Simulation summary

gas-phase reaction Ca(NMe2)2 → CaH(NMe2) + MeN=CH2 by ωB97M-V//PBE0-D3(BJ) (remark: not checked against measurements; the saddle lies below the separated products) → enthalpy of activation, ΔH‡, at T = 298 K for one step 88.5 kJ mol⁻¹, Δ‡G (one step, 298 K, 1 bar) 86 kJ mol⁻¹, Δ‡G (one step, 500 K, 1 bar) 85 kJ mol⁻¹, Δ‡G (one step, 700 K, 1 bar) 83 kJ mol⁻¹
the gas-phase reaction Hf(CH3)2Cp2 + HOSiH2OSiH2OH → Hf(OSiH2OSiH2OH)(CH3)Cp2 + CH4, path: proton relay through the neighboring OH; second reactant: a molecular model of a pair of neighbouring silanols; surface modeled: silica by ωB97M-V//ωB97X-D3(BJ) (remark: not checked against measurements; the direct proton transfer may be lower) → H(TS) − H(separated reactants) at 298 K on the singlet (S = 0) surface 5.6 kJ mol⁻¹
gas-phase reaction InMe2(OMe) → InHMe2 + HCHO by ωB97M(2)//PBE0-D3(BJ) (remark: not checked against measurements; the saddle lies below the separated products) → enthalpy of activation, ΔH‡, at T = 298 K for one step 126.3 kJ mol⁻¹
gas-phase reaction SbH2(vinyl) → SbH + C2H4 by ωB97M(2)//PBE0-D3(BJ) (remark: not checked against measurements; the products need a change of spin) → enthalpy of activation, ΔH‡, at T = 298 K for one step 146.8 kJ mol⁻¹
gas-phase reaction As(NEt2)3 → As(NHEt)(NEt2)2 + C2H4 by CCSD(T)//PBE0-D3(BJ) (remark: not checked against measurements) → enthalpy of activation, ΔH‡, at T = 298 K for one step 263.1 kJ mol⁻¹
gas-phase reaction Al(dmap)(CH3)2 → Al(CH3N(CH3)CHCH(CH3)O)(CH3) + CH4, dmap: 1-dimethylamino-2-propoxide by r2SCAN-D4//PBE0-D3(BJ) (remark: the same calculation in ωB97M-V missed its lab check on main-group barriers) → ΔH‡ at 298 K for one step 243.6 kJ mol⁻¹
gas-phase reaction SiH(CH3)3 → Si(CH3)2 + CH4 by ωB97M-V//PBE0-D3(BJ) (remark: this method missed its lab check on main-group barriers) → ΔH‡ at 298 K for one step 317.6 kJ mol⁻¹
bimolecular gas-phase abstraction step SiH3 + IrCl3 → SiH3Cl + IrCl2 by r2SCAN-D4//ωB97X-D3(BJ) (remark: the same calculation in ωB97M-V missed its lab check on activation energies; strong spin-orbit coupling is left out) → ΔH‡(298 K) from separated reactants on the quartet surface -183.4 kJ mol⁻¹
the gas-phase abstraction Cu(iPr-amd) + H → Cu(CH3CH(CH3)NC(CH2)NCH(CH3)CH3) + H2, iPr-amd: N,N'-diisopropylacetamidinate by ωB97M-V//ωB97X-D3(BJ) (remark: this method missed its lab check on activation energies) → H(TS) − H(separated reactants) at 298 K on the doublet (S = 1/2) surface 30.8 kJ mol⁻¹
gas-phase reaction MoOCl4 + C6H5OH → MoO(OC6H5)Cl3 + HCl, second reactant: a molecular model of a phenolic hydroxyl; surface modeled: an oxidised carbon mask, or a resist by PBE0-D3(BJ)//ωB97X-D3(BJ) (remark: not checked against measurements) → H(TS) − H(separated reactants) at 298 K on the singlet (S = 0) surface 6.5 kJ mol⁻¹
gas-phase reaction Co(MeCp)(chd) + NH3 → Co(NH2)(chd) + MeCpH, chd: 1,3-cyclohexadiene by r2SCAN-D4//PBE0-D3(BJ) (remark: not checked against measurements; the saddle lies below the separated products; the products need a change of spin; the barrier from the reactants' complex may be much higher) → apparent enthalpy barrier of the single step at 298 K, relative to infinitely separated reactants 175.9 kJ mol⁻¹
the gas-phase insertion Si(CH3)3(N(CH3)2) + SiH2 → CH3N(CH3)Si(CH3)2SiH2CH3 by ωB97M-V//ωB97X-D3(BJ) (remark: this method missed its lab check on activation energies) → H(TS) − H(separated reactants) at 298 K on the singlet (S = 0) surface 25.4 kJ mol⁻¹